| Formula | Symmetry | Case | Functional | Result |
|---|---|---|---|---|
| hexagonal ZrVB$_{4}$ | P6/mmm, hexagonal | point defect Nb$_\text{Zr}$, 1 in 4 | optB88-vdW | DOS within ~0.4 eV of E$_{F}$ 0.376 states/eV per atom |
| hexagonal Mn$_{4}$AlC$_{2}$As | P-6m2, hexagonal | - | PBEsol | DOS within ~0.4 eV of E$_{F}$ 0.661 states/eV per atom; DOS spin polarization near E$_{F}$ -12.05 %; maximum local spin moment 1.655 μB |